* amorphous In-Zn oxide (In:Zn = 5:1), In atom (neighbours O at 2.08, 2.13, 2.15, 2.18 and 2.21 Å; H at 1.89 Å; nearest metal Zn at 3.13 Å; 1.89 Å from the defect) at an O vacancy with one H 4.1 Å away (charge +1; as H on metal; the missing O was bonded to 4 In; the metals nearest to the vacant site are In at 2.2 Å, In at 2.3 Å, In at 2.5 Å, In at 2.7 Å and Zn at 2.9 Å): r²SCAN (remark: not checked against measurements; a learned potential made the glass; without the cell's charged background, about 0.2 eV higher per unit of positive charge; with the core hole its sign may differ) In 1s binding energy shift without final-state effects, relative to the In average in the defect-free film -0.15 eV, defect-induced initial-state shift in the In 1s binding energy of the same atom -0.02 eV
* amorphous indium gallium zinc oxide with an atomic ratio of In:Ga:Zn = 4:1:1, In atom (bonded to 5 O; to 6 O without the defect; 2.76 Å from the defect) at an O vacancy holding one H (charge +1; as H on metal; the missing O was bonded to 4 In; nearest metals In at 2.1 Å, In at 2.2 Å, In at 2.3 Å, In at 2.8 Å and In at 3.8 Å): r²SCAN (remark: not checked against measurements; a learned potential made the glass; without the cell's charged background, about 0.2 eV higher per unit of positive charge; with the core hole its sign may differ) In 1s binding energy shift without final-state effects, relative to the In average in the defect-free film -0.06 eV, defect-induced initial-state shift in the In 1s binding energy of the same atom 0.26 eV
* In$_2$O$_3$ in the amorphous phase, In atom (bonded to 6 O; 3.77 Å from the defect) at interstitial H (charge +1; as a hydroxyl; nearest metals In at 2.5 Å, In at 2.6 Å, In at 2.7 Å, In at 2.8 Å and In at 3.0 Å): r²SCAN (remark: not checked against measurements; a learned potential made the glass; without the cell's charged background, about 0.2 eV higher per unit of positive charge; with the core hole its sign may differ) In 1s binding energy shift without final-state effects, relative to the In average in the defect-free film -0.18 eV, defect-induced initial-state shift in the In 1s binding energy of the same atom 0.01 eV
* amorphous In-Ga-Zn oxide (In:Ga:Zn = 3:2:1), In atom (bonded to 4 O and 1 H; to 6 O without the defect; 1.94 Å from the defect) at an O vacancy holding two H (charge +2; as one H on metal and a hydroxyl; the missing O was bonded to 2 In and 1 Ga; nearest metals In at 2.0 Å, In at 2.1 Å, Ga at 2.8 Å, Ga at 3.0 Å and Ga at 3.4 Å): r²SCAN (remark: not checked against measurements; a learned potential made the glass; without the cell's charged background, about 0.2 eV higher per unit of positive charge; with the core hole its sign may differ) In 1s binding energy shift without final-state effects, relative to the In average in the defect-free film 0.71 eV, defect-induced initial-state shift in the In 1s binding energy of the same atom 0.62 eV
* amorphous indium gallium zinc oxide with an atomic ratio of In:Ga:Zn = 2:3:1, In atom (bonded to 6 O; 3.70 Å from the defect) at interstitial H (charge +1; as a hydroxyl; nearest metals Ga at 2.4 Å, Ga at 2.7 Å, Ga at 2.7 Å, Ga at 3.4 Å and In at 3.5 Å): r²SCAN (remark: not checked against measurements; a learned potential made the glass; without the cell's charged background, about 0.2 eV higher per unit of positive charge; with the core hole its sign may differ) In 1s binding energy shift without final-state effects, relative to the In average in the defect-free film -0.17 eV, defect-induced initial-state shift in the In 1s binding energy of the same atom 0.08 eV
* low-density a-InGaZnO$_4$ (ρ = 4.75 g/cm³), In atom (bonded to 6 O; 3.69 Å from the defect) at an O vacancy (charge +2; the missing O was bonded to 3 In and 1 Ga; nearest metals In at 2.0 Å, In at 2.2 Å, Ga at 2.4 Å, In at 2.8 Å and Zn at 3.6 Å): r²SCAN (remark: not checked against measurements; a learned potential made the glass; includes a lasting rearrangement of the glass; without the cell's charged background, about 0.2 eV higher per unit of positive charge; with the core hole its sign may differ) In 1s binding energy shift without final-state effects, relative to the In average in the defect-free film 0.41 eV, defect-induced initial-state shift in the In 1s binding energy of the same atom 0.03 eV
* non-crystalline In-Zn oxide of metal composition In:Zn = 1:1, In atom (bonded to 5 O and 1 H; to 6 O without the defect; 2.07 Å from the defect) at an O vacancy holding one H (charge -1; as H on metal; the missing O was bonded to 3 In; nearest metals In at 2.1 Å, In at 2.2 Å, In at 2.3 Å, Zn at 3.1 Å and Zn at 3.2 Å): r²SCAN (remark: not checked against measurements; a learned potential made the glass; it may ionize in a larger cell; metals trap two of the electrons, and in HSE06 such forms are almost never as stable as charge +1; without the cell's charged background, about 0.2 eV higher per unit of positive charge; with the core hole its sign may differ) In 1s binding energy shift without final-state effects, relative to the In average in the defect-free film 0.15 eV, defect-induced initial-state shift in the In 1s binding energy of the same atom 0.32 eV
* amorphous indium gallium zinc oxide with an atomic ratio of In:Ga:Zn = 5:1:6, In atom (bonded to 5 O; 2.88 Å from the defect) at an O vacancy holding two H (charge +2; as one H on metal and a hydroxyl; the missing O was bonded to 1 In and 2 Zn; nearest metals Zn at 1.9 Å, Zn at 2.0 Å, In at 2.2 Å, Zn at 2.7 Å and Zn at 3.1 Å): r²SCAN (remark: not checked against measurements; a learned potential made the glass; without the cell's charged background, about 0.2 eV higher per unit of positive charge; with the core hole its sign may differ) In 1s binding energy shift without final-state effects, relative to the In average in the defect-free film 0.38 eV, defect-induced initial-state shift in the In 1s binding energy of the same atom -0.24 eV
* amorphous In-Ga oxide (In:Ga = 2:1), In atom (bonded to 5 O; to 6 O without the defect; 3.92 Å from the defect) at interstitial H (charge -1; as H on metal; nearest metals Ga at 1.6 Å, In at 2.1 Å, In at 2.6 Å, In at 3.2 Å and In at 3.5 Å): r²SCAN (remark: not checked against measurements; a learned potential made the glass; usually not the lowest form at this charge; without the cell's charged background, about 0.2 eV higher per unit of positive charge; with the core hole its sign may differ) In 1s binding energy shift without final-state effects, relative to the In average in the defect-free film 0.33 eV, defect-induced initial-state shift in the In 1s binding energy of the same atom -0.05 eV
* amorphous In-Ga-Zn oxide (In:Ga:Zn = 2:1:3), In atom (neighbours O at 2.08, 2.13, 2.16, 2.18, 2.29 and 2.33 Å; nearest metal In at 3.14 Å), defect-free, quenched sample 5: r²SCAN (remark: not checked against measurements; a learned potential made the glass) In 1s binding energy shift without final-state effects, relative to the In average in the defect-free film -0.27 eV
* non-crystalline In-Ga oxide of metal composition In:Ga = 1:1, In atom (bonded to 5 O; to 6 O without the defect; 1.89 Å from the defect) at an O vacancy (charge 0; the missing O was bonded to 2 In and 2 Ga; nearest metals Ga at 1.3 Å, In at 1.9 Å, In at 2.2 Å, Ga at 2.6 Å and Ga at 3.6 Å): r²SCAN (remark: not checked against measurements; a learned potential made the glass; with the core hole its sign may differ) In 1s binding energy shift without final-state effects, relative to the In average in the defect-free film -0.28 eV, defect-induced initial-state shift in the In 1s binding energy of the same atom 0.26 eV
* amorphous In-Ga oxide (In:Ga = 1:2), In atom (bonded to 5 O; 3.58 Å from the defect) at an O vacancy holding one H (charge +1; as H on metal; the missing O was bonded to 2 In and 2 Ga; nearest metals Ga at 1.9 Å, In at 2.1 Å, In at 2.3 Å, Ga at 2.5 Å and Ga at 3.7 Å): r²SCAN (remark: not checked against measurements; a learned potential made the glass; the structure isn't a minimum in HSE06; without the cell's charged background, about 0.2 eV higher per unit of positive charge; with the core hole its sign may differ) In 1s binding energy shift without final-state effects, relative to the In average in the defect-free film 0.48 eV, defect-induced initial-state shift in the In 1s binding energy of the same atom 0.04 eV
* non-crystalline In-Ga oxide of metal composition In:Ga = 3:1, In atom (with a share of the trapped electrons; neighbours O at 2.09, 2.15, 2.16 and 2.27 Å; nearest metal In at 2.87 Å; 1.8 Å from the defect) at an O vacancy (charge 0; the missing O was bonded to 3 In and 1 Ga; nearest metals In at 1.8 Å, In at 2.0 Å, Ga at 2.1 Å, In at 2.7 Å and Ga at 3.7 Å): r²SCAN (remark: not checked against measurements; a learned potential made the glass; it may ionize in a larger cell; with the core hole its sign may differ) In 1s binding energy shift without final-state effects, relative to the In average in the defect-free film 0.20 eV, defect-induced initial-state shift in the In 1s binding energy of the same atom 0.23 eV
* amorphous In-Ga-Zn oxide (In:Ga:Zn = 3:1:1), In atom (neighbours O at 2.12, 2.17, 2.17, 2.20 and 2.36 Å; H at 1.93 Å; nearest metal In at 3.16 Å; 1.93 Å from the defect) at an O vacancy holding two H (charge +2; as one H on metal and a hydroxyl; the missing O was bonded to 3 In and 1 Zn; nearest metals In at 2.1 Å, In at 2.2 Å, Zn at 2.7 Å, In at 2.7 Å and Zn at 2.9 Å): r²SCAN (remark: not checked against measurements; a learned potential made the glass; without the cell's charged background, about 0.2 eV higher per unit of positive charge; with the core hole its sign may differ) In 1s binding energy shift without final-state effects, relative to the In average in the defect-free film 0.17 eV, defect-induced initial-state shift in the In 1s binding energy of the same atom 0.26 eV
* amorphous indium gallium zinc oxide with an atomic ratio of In:Ga:Zn = 1:4:1, In atom (bonded to 6 O; 3.85 Å from the defect) at an O vacancy (charge 0; the missing O was bonded to 1 In, 2 Ga and 1 Zn; nearest metals Ga at 1.5 Å, Zn at 1.8 Å, In at 2.3 Å, Ga at 2.8 Å and Zn at 3.1 Å): r²SCAN (remark: not checked against measurements; a learned potential made the glass; with the core hole its sign may differ) In 1s binding energy shift without final-state effects, relative to the In average in the defect-free film -0.51 eV, defect-induced initial-state shift in the In 1s binding energy of the same atom -0.03 eV
* non-crystalline In-Ga oxide of metal composition In:Ga = 1:5, In atom (bonded to 6 O; 3.21 Å from the defect) at interstitial H (charge +1; as a hydroxyl; nearest metals Ga at 2.5 Å, In at 2.6 Å, Ga at 2.6 Å, In at 2.6 Å and Ga at 2.7 Å): r²SCAN (remark: not checked against measurements; a learned potential made the glass; without the cell's charged background, about 0.2 eV higher per unit of positive charge; with the core hole its sign may differ) In 1s binding energy shift without final-state effects, relative to the In average in the defect-free film 0.37 eV, defect-induced initial-state shift in the In 1s binding energy of the same atom 0.12 eV
* non-crystalline In-Zn oxide of metal composition In:Zn = 1:2, In atom (bonded to 5 O; to 6 O without the defect; 2.46 Å from the defect) at an O vacancy (charge +2; the missing O was bonded to 2 In and 2 Zn; nearest metals Zn at 1.9 Å, In at 1.9 Å, Zn at 2.0 Å, In at 2.5 Å and Zn at 3.0 Å): r²SCAN (remark: not checked against measurements; a learned potential made the glass; without the cell's charged background, about 0.2 eV higher per unit of positive charge; with the core hole its sign may differ) In 1s binding energy shift without final-state effects, relative to the In average in the defect-free film 0.23 eV, defect-induced initial-state shift in the In 1s binding energy of the same atom 0.19 eV
* amorphous indium gallium zinc oxide with an atomic ratio of In:Ga:Zn = 1:3:2, In atom (bonded to 5 O; 3.88 Å from the defect) at interstitial H (charge +1; as a hydroxyl; nearest metals Zn at 2.3 Å, In at 2.6 Å, Ga at 2.8 Å, Zn at 2.9 Å and Ga at 2.9 Å): r²SCAN (remark: not checked against measurements; a learned potential made the glass; includes a lasting rearrangement of the glass; without the cell's charged background, about 0.2 eV higher per unit of positive charge; with the core hole its sign may differ) In 1s binding energy shift without final-state effects, relative to the In average in the defect-free film 0.19 eV, defect-induced initial-state shift in the In 1s binding energy of the same atom 0.10 eV